{"formula": "LiBaPO4", "sg": "Cc", "xc": "vdW-DF-cx", "calculated maximum gap around the Fermi energy [eV]": 4.905, "calculated gap between the highest occupied and lowest unoccupied levels [eV]": 4.905}
{"formula": "MgNiSi", "sg": "P4/nmm, tetragonal", "case": "(100) facet, 9.6 Å thick film", "xc": "HSE06", "density of electronic states g(E) within roughly 0.2 eV on either side of the Fermi level [states/eV per atom]": 0.440}
{"formula": "Fe₈Ni₂In₃Ga", "sg": "Pm, monoclinic", "xc": "PBEsol", "mean nearest-neighbour (NN) distance of gallium for a coordination number of 14 [Å]": 2.731, "mean nearest-neighbour (NN) distance of indium for a coordination number of 14 [Å]": 2.786}
{"formula": "CsAgF₃", "sg": "I4/mcm, tetragonal", "xc": "WC", "density of electronic states g(E) within roughly 0.4 eV on either side of the Fermi level [states/eV per atom]": 0.254}
{"formula": "Hf4CuSi", "sg": "P4/mcc", "case": "neutral Si vacancy, 24-atom cell", "xc": "r²SCAN", "mean radial shift ⟨Δr⟩ of the defect's first neighbours (negative if inward) [Å]": 0.006, "largest atomic shift in the host crystal [Å]": 0.048}
{"formula": "BaBiSbO₄", "sg": "C2/m, monoclinic", "xc": "MACE-MPA-0+D3(BJ) (machine-learned potential)", "bulk elastic modulus [GPa]": 25}
{"formula": "VO₂ (vanadium dioxide)", "sg": "P-1, triclinic", "case": "(010) facet, 15.0 Å thick film", "xc": "HSE06", "remark": "doubtful", "electron affinity χ [eV]": 4.64}
{"formula": "LiLuTe₂", "sg": "R-3m, rhombohedral", "case": "(11-20) facet, 6.3 Å thick film", "xc": "mBEEF", "valence band maximum below the vacuum level [eV]": 4.79}
{"formula": "RbNbCl₆", "sg": "R-3m, rhombohedral", "case": "(11-20) facet, 14.4 Å thick film", "xc": "OFR2", "valence band maximum below the vacuum level [eV]": 7.29}
{"formula": "PtPd₅Ag₄", "sg": "P4/mmm, tetragonal", "case": "(110) facet, 3.9 Å thick film", "xc": "HSE06", "calculated VBM–CBM gap [eV]": 0.00}
{"formula": "HfTiZnGa", "sg": "I-4m2", "case": "neutral Zn-on-Ti antisite, 32-atom cell", "xc": "PBEsol", "density of electronic states g(E) within roughly 0.4 eV on either side of the Fermi level [states/eV per atom]": 0.713}
{"formula": "HfV6Sn6", "sg": "P6/mmm", "case": "(10-11) surface, 12.4 Å film", "xc": "optPBE-vdW", "work function Φ [eV]": 4.50}
{"formula": "Ru₂Ni₃Cu₂", "sg": "R3m, rhombohedral", "xc": "PBEsol", "E_f [eV per atom]": 0.13}
{"formula": "Zr5Al", "sg": "P-62m", "xc": "LAK", "density of electronic states g(E) within roughly 0.4 eV on either side of the Fermi level [states/eV per atom]": 0.794}
{"formula": "Ba3LaO4", "sg": "C2/m", "case": "(010) surface, 3.8 Å film", "xc": "r²SCAN", "density of electronic states g(E) within roughly 0.2 eV on either side of the Fermi level [states/eV per atom]": 0.356}
{"formula": "Mg₂CdZn₅O₈", "sg": "P3m1, trigonal", "case": "Cd_{Zn} (q = 0) defect (site 3 of 5), 64-atom supercell, elemental reference states", "xc": "HSE06", "remark": "doubtful: it includes the strain energy of another functional's geometry", "defect formation energy [eV]": 1.31}
{"formula": "RbSr₂BiO₅", "sg": "Immm, orthorhombic", "case": "S_{O} defect (6-fold site), 1 of 20 replaced", "xc": "HSE06", "calculated maximum gap around the Fermi energy [eV]": 2.613, "calculated gap between the highest occupied and lowest unoccupied levels [eV]": 2.613}
{"formula": "Cr₂TiW₂N₅", "sg": "P3m1, trigonal", "case": "V_{Cr} (q = 0) defect (site 1 of 2), 40-atom supercell, elemental reference states", "xc": "vdW-DF2", "remark": "doubtful: it includes the strain energy of another functional's geometry", "defect formation energy [eV]": -0.71}
{"formula": "ZrWMoN₂", "sg": "Cc, monoclinic", "case": "(010) facet, 5.2 Å thick film", "xc": "r2SCAN+SOC", "remark": "doubtful: it includes the strain energy of another functional's geometry", "surface energy per unit area [J m-2]": 2.27}
{"formula": "Ba2YS3", "case": "(010) film, about 13 Å thick (on the ordered crystal's own axes), with Se for the outermost S", "xc": "PBEsol", "mean nearest-neighbour (NN) spacing [Å]": 2.818, "vertical height h between the lowest and highest atoms [Å]": 11.12, "distance from a substituted site to the nearest host atom in the film [Å]": 2.739}
{"formula": "RbSO4F", "sg": "P-1", "xc": "r²SCAN", "unit-cell parameter a [Å]": 5.502, "b-axis length [Å]": 5.556, "c [Å]": 7.538}
{"formula": "Hf₂Rh₆C", "sg": "Fm-3m, cubic", "case": "Hᵢ (q = 0) defect, 36-atom supercell, elemental reference states", "xc": "PBEsol", "defect formation energy [eV]": 0.18}
{"formula": "Rb₄HClBr₂", "sg": "P2/m, monoclinic", "xc": "PBEsol", "remark": "doubtful", "harmonic average of the effective mass of holes over crystal directions [m₀]": 4.026}
{"formula": "Cu₂AgInTiSe₄", "sg": "P-42m, tetragonal", "xc": "SCAN", "remark": "doubtful: the cell and its end members may not have kept one structure", "mixing enthalpy with respect to P-43m Ag₃InTiSe₄ and P-43m Cu₃InTiSe₄ [meV per atom]": -24.63}
{"formula": "CoTeS", "case": "free-standing 2D crystal", "xc": "HSE06", "calculated gap between the highest occupied and lowest unoccupied levels [eV]": 0.000}
{"formula": "In₂Al₄PSb₅", "sg": "P1, triclinic", "case": "In_{Sb} (q = 0) defect (site 3 of 5), 24-atom supercell, elemental reference states", "xc": "PET-OMat-S (machine-learned potential)", "defect formation energy [eV]": 1.91}
{"formula": "Ti₁₃Ni₂", "sg": "P-1, triclinic", "case": "(010) facet, 12.8 Å thick film", "xc": "EAM (force field)", "surface energy per unit area [J m-2]": 1.66}
{"formula": "rutile stannic oxide", "sg": "P4₂/mnm, tetragonal", "case": "Rh_{Sn} defect, 1 of 16 replaced", "xc": "PBEsol", "net μ_spin per cell [μB]": 1, "largest local spin magnetic moment μ_spin [μB]": 0.524}
{"formula": "Ti4TaRu", "sg": "C2/m", "case": "(010) surface, 8.9 Å film", "xc": "HSE06", "calculated VBM–CBM gap [eV]": 0.00}
{"formula": "Ba₂SrGa", "sg": "P4/mmm, tetragonal", "case": "(110) facet, 11.6 Å thick film", "xc": "HSE06", "density of electronic states g(E) within roughly 0.2 eV on either side of the Fermi level [states/eV per atom]": 0.799}
{"formula": "TiVWMn", "sg": "F-43m, cubic", "case": "(110) facet, 4.2 Å thick film", "xc": "r²SCAN", "work function Φ [eV]": 4.46}
{"formula": "half-Heusler VRuSb", "xc": "HISS", "calculated VBM–CBM gap [eV]": 1.37}